DFT results

AlVO₄ (F-43m); LDA; volume per atom: 20.6 A^3/atom
LaZnAl₃ (I-4m2); MACE-MPA-0 (machine-learned potential); bulk elastic modulus: 73 GPa
orthorhombic MoB; HISS; computed band gap Eg: 0.00 eV [experiment: band gap 0 eV (β, metallic, no gap)]
Ba₂ZrSnO₆ (Fm-3m), at 6 GPa; r²SCAN; lowest q = 0 optical phonon frequency ν_opt (minus sign if imaginary): 69.12 cm⁻¹; directionally averaged lattice thermal conductivity κL at 300 K: 9.876 W/(m·K); orientation-averaged phonon thermal conductivity at 300 K for isotopically pure material: 10.03 W/(m·K)